| compound | symmetry | theory | electrons per atom (filled shells, Cu 3d) | band centre from the Fermi level (filled shells, Cu 3d) [eV] | electrons per atom (filled shells, Zn 3d) | band centre from the Fermi level (filled shells, Zn 3d) [eV] |
|---|---|---|---|---|---|---|
| Cu3Zn2 | C2/m | r2SCAN meta-GGA | 9.8 | -3.28 | 10 | -7.77 |